DFT results

A surface O atom (bonded to H and Si, and to Hf of the adsorbate; level with the adsorbate-free surface's top heavy atom) beside the adsorbed product of the step O-Hf(NEt2)3* + H → O-Hf(NEt2)2* + HNEt2 (earlier: Hf(NEt2)4 binds at O-H and loses NEt2 as HNEt2) on α-cristobalite SiO2(101) surface with 4.9 single silanol groups per nm² (0.61 nm⁻² coverage) was studied in HSE06 ΔSCF on r2SCAN+rVV10 geometries (remark: its lab check passed, but had no case like this; the product may have lower forms), where its core-level O 1s binding energy (from the vacuum level of the adsorbate-free surface, calibrated to one measured line) equals 538.84 eV and its core-level O 1s binding-energy shift (relative to the substrate's own line) equals 0.89 eV.